First-principles data

At the r²SCAN+D3(BJ) level, a two-dimensional crystal of Sn3Se2S4 (space group P-1) (layer number N = 1) shows a theoretical band gap of 1.65 eV. At the DFT-HSE06 level, the MgHg3Te4(11-20) surface (space group R3m) (4.6 Å thick film) shows a theoretical band gap of 2.27 eV.